LDA gives Zn3CuO (Pm-3m) (on the lattice of Ni3CuO) a mean density of states in a window of roughly ±0.2 eV centred on EF of 0.228 states/eV per atom.